Computed values

When Zr substituting for Sc (8-fold site) in Sc5Si3 (P63/mcm) (1 in 30) is calculated with MS1, the D(E) averaged from about 0.4 eV below to about 0.4 eV above EF is 0.588 states/eV per atom. We ran PBEsol on Ti4NiGaN2 (P-6m2) and found that its D(E) averaged from about 0.4 eV below to about 0.4 eV above EF is 0.623 states/eV per atom. When neutral B at an interstitial site (B_i) in La-Rh-Sn compound LaRhSn3 (I4mm) (25-atom cell) is calculated with optB88-vdW, the D(E) averaged from about 0.4 eV below to about 0.4 eV above EF is 0.403 states/eV per atom. When Cu replacing In (Cu_In) in TiAl3-type Pd3In (I4/mmm) (1 in 8) is calculated with r2SCAN, the D(E) averaged from about 0.4 eV below to about 0.4 eV above EF is 0.656 states/eV per atom. When the Ca-Y-Pt compound CaYPt2 (P4/mmm) is calculated with BEEF-vdW, the D(E) averaged from about 0.4 eV below to about 0.4 eV above EF is 0.431 states/eV per atom. When Co substituting for Cu in Cu (Fm-3m) (6.25% Co) is calculated with r2SCAN (remark: doubtful: the k-mesh, or the interpolation on it, may be too coarse), the D(E) averaged from about 0.4 eV below to about 0.4 eV above EF is 0.318 states/eV per atom. When Ge replacing Si (Ge_Si) in YMo2Si2C (P4/mmm) (1 in 16) is calculated with SG4, the D(E) averaged from about 0.4 eV below to about 0.4 eV above EF is 0.546 states/eV per atom. When a neutral Ir vacancy in ScIrBi (F-43m) (24-atom cell) is calculated with PBEsol, the D(E) averaged from about 0.4 eV below to about 0.4 eV above EF is 0.775 states/eV per atom.